Q: What does r2SCAN+rVV10 give for Pb3S (space group No. 129) (spin polarisation off)?
A: The energy of formation is -0.3 eV/atom.

Q: What does r²SCAN give for AlFe2S4 (space group No. 160)?
A: The energy of formation is -0.8 eV/atom.

Q: What does optB86b-vdW give for TiSbS3 (space group No. 62) (spin polarisation off)?
A: The energy of formation is -0.9 eV/atom.

Q: What does r²SCAN give for U2Nb (space group P63/mmc) (no spin)?
A: The energy of formation is 0.0 eV/atom.

Task: estimate the r²SCAN result for CrNiC (space group Pbcm).
Answer: energy of formation 0.1 eV/atom

Task: estimate the r2SCAN+rVV10 result for Al3BiTe6 (space group No. 1).
Answer: energy of formation -0.4 eV/atom

Q: What does r²SCAN give for AlTiN (space group R3m)?
A: The energy of formation is -1.2 eV/atom.

Task: estimate the r²SCAN result for ZrNiCu2 (space group Cmcm).
Answer: energy of formation -0.2 eV/atom

Q: What does r2SCAN+rVV10 give for TaSe (space group No. 11)?
A: The energy of formation is -0.7 eV/atom.

Q: What does r²SCAN give for CoMnNb2Si2 (space group No. 26)?
A: The energy of formation is -0.6 eV/atom.

Task: estimate the r²SCAN result for WTa3 (space group No. 71).
Answer: energy of formation -0.1 eV/atom

Q: What does r²SCAN give for FePO4 (space group No. 20)?
A: The energy of formation is -2.1 eV/atom.
When FePO4 (phase not stated) is measured, the formation enthalpy is -299.6 kcal/mol (298 K).

Task: estimate the r2SCAN+rVV10 result for SnZnAg2S3 (space group No. 5).
Answer: energy of formation -0.5 eV/atom

Task: estimate the r2SCAN+rVV10 result for NiAu4S3 (space group C2).
Answer: energy of formation 0.0 eV/atom

Q: What does r²SCAN give for Ru2Cu4Si (space group Cmc21)?
A: The energy of formation is -0.1 eV/atom.

Q: What does r²SCAN give for TiMo2Be2C4 (space group R-3m)?
A: The energy of formation is -0.4 eV/atom.